DFT results

crystal; symmetry; case; functional; E_form [eV]
tetragonal Ga3Ag4MgSr2; #115; neutral point defect Ga_{i}, 30-atom cell, from the pure elements; DFT-PBEsol; 0.90